Within HSE, W3Ta2V (P4/mmm) is found to have a calculated band gap of 0.00 eV.
TiSc4O8 (C2/m) (-1.5% isotropic strain within the (010) plane) was studied in HSE, where its calculated band gap equals 4.51 eV.
Sr3CaPt4Ga2 (C2) was studied in r²SCAN, where its calculated band gap equals 0.00 eV.
SnCu2MgSe3Te (Cm) was studied in LDA+U, where its calculated band gap equals 0.17 eV.